- CsMnSeBr6 (P1): r2SCAN+U+rVV10 effective mass of electrons at an angle of 5° to [101] 0.36 m_e, effective mass of electrons at an angle of 7° to [110] 9.5 m_e, effective mass of electrons at an angle of 9° to [1$\bar{1}$$\bar{1}$] 33 m_e
- triclinic C$_{8}$H$_{5}$ClN$_{4}$ (P$\bar{1}$, #2): r2SCAN+rVV10 effective mass of electrons at an angle of 3° to the crystallographic b axis 2.1 m_e, electron effective mass at 15° from c* 7.0 m_e, effective mass of electrons at an angle of 17° to the crystallographic a axis 10 m_e
- CuAuSe2S2 (P21/m): DFT (r2SCAN) electron effective mass along a direction 4° from [001] 0.14 m_e, electron effective mass at 4° from the normal to the bc plane 0.67 m_e, effective mass of electrons along the crystallographic b axis 2.0 m_e
- tetragonal NaAcTc$_{2}$O$_{8}$ (I$\bar{4}$, #82): DFT (r2SCAN) ab-plane effective electron mass 1.8 m_e, effective electron mass in the c direction 13 m_e
- AgCuPO4 (Pbca): DFT (r2SCAN) effective mass of electrons along the crystallographic b axis 18 m_e
- monoclinic Zn$_{2}$PaNpO$_{8}$ (C2/m, #12): DFT (r2SCAN) effective mass of electrons along the crystallographic b axis 37 m_e
- triclinic C$_{28}$H$_{20}$N$_{2}$ (P$\bar{1}$, #2): r2SCAN+rVV10 effective mass of electrons at an angle of 15° to [01$\bar{1}$] 1.7 m_e, effective mass of electrons at an angle of 9° to the crystallographic a axis 3.9 m_e, effective mass of electrons at an angle of 4° to [1$\bar{1}$$\bar{1}$] 16 m_e
- LiAcCl4 (I41/a): r2SCAN+rVV10 ab-plane effective electron mass 8.9 m_e, effective electron mass in the c direction 11 m_e